Simulation summary

PBEsol with a finer k-mesh on r2SCAN+rVV10 geometries run on a shorted capacitor of polar (Pca21) Hf0.5Zr0.5O2 (111) between Ru(0001) electrodes, 6 cation planes thick, ordered alloy, hcp Ru strained to fit the film, abrupt single-domain model, polarization counted from cubic fluorite, polarized from bottom to top, with one added H atom just under cation plane 2 from the bottom (by its place in the cubic fluorite), one per 45 Å², neutral cell (remark: not checked against measurements) finished: formation energy of the added H (relative to H2 at 0 K, uncorrected) = 0.36 eV